Calculated properties

NbSe2IBr (P-1) was studied in r²SCAN+rVV10 (remark: doubtful), where its directional harmonic mean hole mass ⟨1/m_h*⟩⁻¹ equals 1.461 m_0.
Within optB88-vdW, Sc2In2GaN5 (Immm, #71) (remark: doubtful) is found to have a directional harmonic mean hole mass ⟨1/m_h*⟩⁻¹ of 0.483 m_0.
Within DFT (LDA), TiSnPtS6 (Cm) (remark: doubtful) is found to have a directional harmonic mean hole mass ⟨1/m_h*⟩⁻¹ of 0.786 m_0.
RbGaSbH (P3m1) was studied in DFT-r2SCAN, where its directional harmonic mean hole mass ⟨1/m_h*⟩⁻¹ equals 0.135 m_0.
Within DFT-PBEsol, Mg2Ge2SbAs2P (C2, #5) is found to have a directional harmonic mean hole mass ⟨1/m_h*⟩⁻¹ of 0.145 m_0, a Hill shear modulus of 23.42 GPa, a VRH-averaged elastic modulus E of 61.66 GPa, a frequency of the highest optical mode at Γ in the computed cell of 357.8 cm^-1, an energy relative to the composition-weighted average of MgGeSbAs and MgGeAsP in their I212121 forms of -1.304 meV per atom and a Poisson's ratio (Hill) of 0.316.
Rb2GeClI3 (Immm, #71) was studied in vdW-DF2, where its directional harmonic mean hole mass ⟨1/m_h*⟩⁻¹ equals 0.257 m_0, its Hill shear modulus equals 5.64 GPa, its VRH-averaged elastic modulus E equals 15.07 GPa, its Poisson's ratio (Hill) equals 0.337, its polycrystalline longitudinal elastic wave velocity v_l equals 2.539 km/s and its speed of sound (shear waves, polycrystal) equals 1.259 km/s.
Li4ZnCdGe2S8 (Amm2, #38) was studied in BLYP+D3 (remark: doubtful), where its directional harmonic mean hole mass ⟨1/m_h*⟩⁻¹ equals 1.498 m_0.
cadmium metastannate (R3c, #161) was studied in mTASK, where its directional harmonic mean hole mass ⟨1/m_h*⟩⁻¹ equals 1.988 m_0.
InTiF5 (Imm2, #44) was studied in DFT-r2SCAN (remark: doubtful), where its directional harmonic mean hole mass ⟨1/m_h*⟩⁻¹ equals 0.888 m_0.
Bi3Sb5O4S8 (Imm2, #44) was studied in EV93 (remark: doubtful: the gap is so narrow that the bands may be inverted), where its directional harmonic mean hole mass ⟨1/m_h*⟩⁻¹ equals 0.103 m_0.
Ba4Si2Te7S (Pm, #6) was studied in SCAN, where its directional harmonic mean hole mass ⟨1/m_h*⟩⁻¹ equals 0.968 m_0.
A sheet of Pb5SnSe6 (Amm2) (1 layer) was studied in rev-vdW-DF2 (remark: doubtful), where its directional harmonic mean hole mass ⟨1/m_h*⟩⁻¹ equals 0.130 m_0.
CaZnCdTeO6 (R3, #146) was studied in TASK, where its directional harmonic mean hole mass ⟨1/m_h*⟩⁻¹ equals 2.686 m_0.
Within PBEsol+D3(BJ), an ultrathin sheet of Sb2SSeI2 (Pm, #6) (2L) is found to have a directional harmonic mean hole mass ⟨1/m_h*⟩⁻¹ of 1.293 m_0.
Ga2Te5 (C2/m) was studied in rVV10, where its directional harmonic mean hole mass ⟨1/m_h*⟩⁻¹ equals 0.259 m_0, its Hill shear modulus equals 13.14 GPa, its VRH-averaged elastic modulus E equals 33.06 GPa and its Poisson's ratio (Hill) equals 0.258.
Within DFT-r2SCAN, Ba2Sr4Te5S (P-1, #2) is found to have a directional harmonic mean hole mass ⟨1/m_h*⟩⁻¹ of 0.434 m_0, a Hill shear modulus of 21.70 GPa, a VRH-averaged elastic modulus E of 53.92 GPa, an energy relative to the composition-weighted average of BaSr2S3 and BaSr2Te3 in their C2/c forms of 26.61 meV per atom, a Poisson's ratio (Hill) of 0.242 and a polycrystalline longitudinal elastic wave velocity v_l of 3.683 km/s.